optB88-vdW+U+SOC gives orthorhombic FeLaO3 (Imma, no. 74) a net moment of 1.00 μB per atom. In the lab, FeLaO3 (orthorhombic perovskite, Pnma) shows a saturation moment per atom of 0.0088 μB (single crystal, in a saturating field, weak ferromagnetic moment of canted antiferromagnet, bulk).
PBEsol+SOC predicts that tetragonal FeSc5Te4 (I4/m, no. 87) (under 0.5 GPa pressure) has a net moment of 0.08 μB per atom.
GGA-PBEsol gives monoclinic Ru2CuIr2Co2 (Pm, no. 6) (at the lattice parameters of Co2Ni2CuRu2) a net moment of 0.40 μB per atom.
r²SCAN gives tetragonal Ga4Co2Fe (I4/mmm, no. 139) (remark: doubtful) a net moment of 0.04 μB per atom.
optB88-vdW predicts that TlNiInF6 (P312) (on the lattice of TlNiGaF6) has a net moment of 0.22 μB per atom.
GGA-PBEsol predicts that tetragonal U4Te3O4 (I4/mmm, no. 139) has a net moment of 0.90 μB per atom.
GGA-PBEsol gives orthorhombic MgAgCu4Co2 (Pmm2, no. 25) a net moment of 0.33 μB per atom.
r²SCAN predicts that tetragonal CoFe2LuC (P4/mmm, no. 123) (remark: doubtful: two programs disagree under PBEsol) has a net moment of 1.16 μB per atom.
GGA-PBEsol predicts that cubic AlCoRhMn (P-43m, no. 215) has a net moment of 1.07 μB per atom.
r²SCAN gives VFe6Ir (P4/mmm) (remark: doubtful) a net moment of 1.84 μB per atom.
GGA-PBEsol predicts that VPd5 (Cmmm) has a net moment of 0.10 μB per atom.
HSE06 gives Zr2MnPt9 (P4/mmm) a net moment of 0.48 μB per atom.
WC gives IrCo3 (Pm-3m) a net moment of 1.34 μB per atom.
WC predicts that rhombohedral SnMnAgTlCl6 (R3, no. 146) (at the lattice parameters of TlAgMnSnBr6) has a net moment of 0.50 μB per atom.
HSE06 gives monoclinic CoMn2S2O4 (Cm, no. 8) (uniaxially strained by +1.6% along [010], zero transverse strain) a net moment of 0.69 μB per atom.
r²SCAN gives tetragonal Al3Fe4 (I4/mmm, no. 139) a net moment of 1.33 μB per atom.